First-principles data

Crystal & Space group & Case & Theory & Remark & Result \\
\hline
rearranged form of bare C54-TiSi$_{2}$(001), after adsorbing 11.5 S per nm² & - & simulation cell with a 1.57 nm² cross-section parallel to the surface & r²SCAN+rVV10 & a rebuilt layer, which a real surface needn't reach & total number of ruptured back bonds in the cell 38 \\
reaction AlH3(N(CH3)3)* → AlH2(N(CH3)3)* + H* on Al/Rh-terminated RhAl(110) precovered with 15.8 Rh per nm² & - & 1.01 nm² of surface per periodic cell & harmonic transition-state theory on rev-vdW-DF2 & this method missed its lab check on clean surfaces' barriers; may be too fast, as any rise to the separated fragments isn't counted & log10 of the reaction probability per gas-surface collision at 300 °C 0.0 \\
a-InZnO (In:Zn = 5:1) & - & O atom (neighbours In at 2.07 Å (which has 5 O), In at 2.15 Å (6 O), In at 2.18 Å (6 O); 2.62 Å from the defect) at an O vacancy holding one H (charge -1; as H on metal; the missing O was bonded to 4 In; nearest metals In at 1.7 Å, In at 2.4 Å, In at 2.4 Å, In at 2.8 Å and Zn at 3.4 Å) & HSE06 ΔSCF on r²SCAN geometries & not checked against measurements; a learned potential made the glass; metals trap two of the electrons, and in HSE06 such forms are almost never as stable as charge +1; without the cell's charged background, about 0.2 eV higher per unit of positive charge & O 1s binding energy relative to the average for oxygen in the defect-free film -0.54 eV \\
surface-chlorinated monoclinic HfO$_{2}$($\bar{1}$11) (Cl coverage: 9.2 atoms/nm²) & - & reaction Hf(CF3COO)2* + 2 Cl* → Hf vacancy + HfCl2(CF3COO)2(g) at a top Hf atom (originally bonded to 4 O and 3 Cl), simulation cell with a 1.31 nm² cross-section parallel to the surface & HSE06-D3(BJ)//r²SCAN+rVV10 & not checked against measurements; includes the strain of a crowded layer; may include a rearrangement of the surface & desorption energy of the volatile etch product 3.01 eV \\
amorphous SiO2 with 4.1 OH per nm² & - & Mo atom (in Cl2Mo; bonded to 2 Cl, and to 3 O of the surface) of the adsorbed product of the step O-H* + (O)2MoCl3* → (O)3MoCl2* + HCl (earlier: MoCl5 binds at O-H and loses Cl as HCl, then the grafted group loses Cl as HCl to another O-H), coverage 0.69 per nm² & r²SCAN ΔSCF on r²SCAN+rVV10 geometries & not checked against measurements; one small patch, and a learned potential made the glass; the surface is metastable, as it has a lower form; the product may have lower forms; about the mean of a spin-split line; functionals disagree widely; less sure for a transition metal in a compound & core-level Mo 3d5/2 binding-energy shift relative to Mo bonded to 6 C in gaseous hexacarbonylmolybdenum 3.58 eV; initial-state part of the Mo 3d5/2 shift (relative to Mo bonded to 6 C in gaseous hexacarbonylmolybdenum) 3.93 eV; final-state (screening) part of the Mo 3d5/2 shift (relative to Mo bonded to 6 C in gaseous hexacarbonylmolybdenum) -0.35 eV \\
zinc-blende GaAs & F$\bar{4}$3m & $\mathrm{Ir_{i}}$ defect, charge +2, spin 1/2, about Cs symmetry, nucleus: Ga with 4 As at 2.46 to 2.47 Å, 4.14 Å from the atom with the most spin & DD-PBE0 on HSE06 geometries & - & atomic spin population (Voronoi partitioning) 0.020 electrons \\
amorphous In-Ga oxide (In:Ga = 3:1) & - & O atom (bonded to 3 In and 1 Ga; 3.04 Å from the defect) at interstitial H (charge +1; as a hydroxyl; nearest metals In at 2.7 Å, In at 2.7 Å, In at 2.8 Å, In at 2.9 Å and In at 3.0 Å) & LAK on r²SCAN geometries & such values missed their lab check; a learned potential made the glass; includes a lasting rearrangement of the glass & nuclear quadrupole coupling constant C_Q of ¹⁷O 3.38 MHz \\
Zn$_{2}$SnO$_{4}$ (P$_{4122}$) with 3.12% of the Zn atoms replaced by W (7.7×10²⁰ cm⁻³) & - & neutral dopant in a periodic supercell, site coordinated by 6 O, undoped r2SCAN lattice parameters, site symmetry 2, without SOC & r²SCAN & not checked against measurements & VBM energy of the doped crystal relative to the pristine VBM, after alignment at the host cores -0.026 eV; spectral weight P$_{Km}$(k) of the valence band edge state 89 %; W-projected weight of the valence-band edge 0.1 %; VBM exchange splitting ΔE$_{ex}$ (minority − majority) 0.006 eV; conduction-band shift ΔE$_{c}$ relative to the undoped crystal, aligned at the host cores -0.039 eV; remaining spectral weight at the bottom of the conduction band 92 % \\
fivefold-coordinated site on ScF$_{3}$(100) & - & ligand transfer F* + SiCl(CH3)3 → Cl* + SiF(CH3)3, which hands Cl to a top Sc atom (originally bonded to 5 F), simulation cell with a 1.62 nm² cross-section parallel to the surface & RPBE//r²SCAN+rVV10 & r2SCAN+rVV10 missed its lab check on barriers; a more strongly bound state lies off this path & highest overall barrier between any state and a later state, with the desorption step counted 1.24 eV \\
dissociation of adsorbed IrF$_{6}$ into adsorbed IrF$_{5}$ and F on Si-precovered Ir(211) (3.7 Si atoms per nm²) & - & 1.09 nm² of surface per periodic cell & RPBE//rev-vdW-DF2 & it may split as it lands; further bonds break past the saddle; the top lies below the separated reactants or products & reaction barrier measured from the adsorbed reactant -0.05 eV \\
amorphous In-Ga-Zn-O (In:Ga:Zn = 2:1:3) & - & O atom (neighbours Zn at 1.90 Å (which has 2 O), Zn at 1.96 Å (4 O), Zn at 2.03 Å (5 O), Zn at 2.08 Å (4 O); 2.83 Å from the defect) at an O vacancy (charge 0; the missing O was bonded to 1 In and 2 Zn; nearest metals Zn at 1.2 Å, In at 1.8 Å, Zn at 2.5 Å, Zn at 3.3 Å and Zn at 3.3 Å) & r²SCAN ΔSCF & not checked against measurements; a learned potential made the glass & O 1s binding energy relative to the average for oxygen in the defect-free film 0.18 eV \\
amorphous Ta$_{2}$O$_{5}$ with a surface OH concentration of 4.7 × 10¹⁴ cm⁻² & - & etch step *Ta + *OH + HF(g) + H2O(g) → *Ta-F + H2O(g) + H2O(g) (HF turning OH into H2O, with H2O as the proton's relay), at a site with one Ta that starts bonded to O at 1.88, O at 1.89, O at 1.90, O at 1.91 and O at 2.05 Å, 1.27 nm² cell & RPBE//r²SCAN+rVV10 & not checked against measurements; a better way to the gas may need less; one patch of a glass that a learned potential made; the saddle may be that of another motion; the surface is metastable, as it has a lower form & maximum energy increase from any state to any later state along the reaction path, counting desorption 0.70 eV \\
amorphous Ru$_{54}$Si$_{36}$O$_{10}$ (a-Ru$_{54}$Si$_{36}$O$_{10}$) & - & static configuration from a melt quench & LDA + Kubo-Greenwood on PBEsol geometries & the same calculation in r2SCAN missed its lab check on glasses; its elements have begun to separate, so it may depend on the cell's size; a learned potential made the glass & residual electrical resistivity 238 μΩ·cm \\
4H-SiC & - & $\mathrm{Mg_{Si}}$-$\mathrm{Si_{C}}$ complex, 4H polytype, charge +3, Cs symmetry, local vibrational mode: the 3rd highest of 4, mostly of atoms other than the defect's Si, in a phonon gap & r²SCAN & - & fraction of the mode's kinetic energy on a C atom 1.97 Å from the defect's Si atom 0.50; fraction of the mode's kinetic energy on a C atom 1.83 Å from the defect's Si atom 0.09; mode KE fraction on Si at 2.44 Å from the defect Si (maximum over 2 such atoms) 0.09; fractional contribution to the mode kinetic energy from the lesser contributor of 2 silicon atoms 2.44 Å from the defect's silicon 0.07; fraction of the mode's kinetic energy on a C atom 1.82 Å from the defect's Si atom 0.06 \\
CuAu-I ordered InGaAs2 & P-4m2 & vacancy of In next to interstitial H, In and Ga in alternate (001) planes (the real alloy is mostly random), charge -1, Cs symmetry, local vibrational mode: the 3rd highest of 3, a bend or wag of H across its bond to As & r²SCAN & a nearby empty level may soften the modes too much & H→D isotope shift of the defect's harmonic vibrational frequency -141.1 cm⁻¹; harmonic isotopic frequency ratio ω_H/ω$_{D}$ (D substituted for the H atom of the defect) 1.386 \\
Cl/Si$_{0.5}$Ge$_{0.5}$(100)-(2×1) with two Cl per dimer, one on each atom & - & N atom (in C6H16NSi; bonded to 2 C and Si) of reacted SiH3(NiPr2) (split into C6H16ClNSi (with Cl from the slab, with no bond to the surface) and H (on Ge)), surface coverage 0.82 nm⁻² & HSE06 ΔSCF on r²SCAN+rVV10 geometries & its lab check passed, but had no case like this; one random arrangement of the alloy; other products may be lower & N 1s binding energy (referenced to the vacuum level of the adsorbate-free surface, calibrated to one measured line) 403.34 eV \\